Computed values

At the hybrid DFT (HSE06) level, Li on Ga's site next to interstitial Li in wurtzite GaN (P63mc) (charge 0, spin 1/2, about Cs symmetry, nucleus: Ga with 4 N at 1.93 to 1.96 Å, 1.94 Å from the atom with the most spin) (remark: the isotropic part lacks core polarization) shows a smallest-magnitude principal value of the ⁶⁹Ga hyperfine tensor of -84.8 MHz, a ⁶⁹Ga principal hyperfine coupling constant (second largest in magnitude) of -86.3 MHz and a ⁶⁹Ga principal hyperfine coupling constant (largest in magnitude) of -90.0 MHz.
According to hybrid DFT (HSE06), the Rh_{Ga} defect in beta-gallium oxide (C2/m, monoclinic) (charge +2, spin 1, on the Ga site with 6 O at a mean 2.00 Å, about Cs symmetry, nucleus: Ga with 4 O at 1.81 to 1.91 Å, 3.41 Å from the atom with the most spin, mean of 2 alike) (remark: the isotropic part lacks core polarization) has a smallest-magnitude principal value of the ⁶⁹Ga hyperfine tensor of -13.1 MHz, a ⁶⁹Ga principal hyperfine coupling constant (second largest in magnitude) of -15.4 MHz and a ⁶⁹Ga principal hyperfine coupling constant (largest in magnitude) of -15.8 MHz.